crystal & symmetry & system & theory & remark & formation energy [eV per atom] \\
\hline
Rb2CsRuF6 & Fm-3m & - & SevenNet-l3i5 (machine-learned potential) & - & -2.35 \\
P1 Si1 Te2 Ti2 & P-4m2, No. 115 & - & LDA & - & -0.80 \\
MgNbRuAl & No. 216 & - & PET-OMat-S (machine-learned potential) & - & -0.30 \\
Li$_{2}$CaNb$_{2}$O$_{7}$ & No. 139 & - & r2SCAN & - & -2.95 \\
Ga4AlAsBi4 & Imm2 & - & PBEsol & - & 0.03 \\
AgH$_{2}$OCl & No. 51 & - & TM & doubtful: it relaxed to a cell whose proportions differ from the given one's by over 8% & -0.71 \\
Pb$_{3}$Sn$_{3}$S$_{2}$Se$_{4}$ & No. 164 & - & HSE06 & - & -0.47 \\
PdSiS$_{2}$Te & No. 12 & - & r²SCAN+rVV10 & - & -0.51 \\
BaSrFe2O6 & P4/mmm & - & r2SCAN & - & -2.26 \\
BaSn & No. 123 & - & RPA@r²SCAN & - & -0.64 \\
ordered CrAl$_{0.5}$In$_{0.5}$Se$_{3}$ & No. 8 & spins ferromagnetic & TM & doubtful: it includes the strain energy of another functional's geometry & -0.61 \\
Hf$_{2}$ZrNbO$_{8}$ & No. 12 & - & MS2 & doubtful: it includes the strain energy of another functional's geometry & -3.36 \\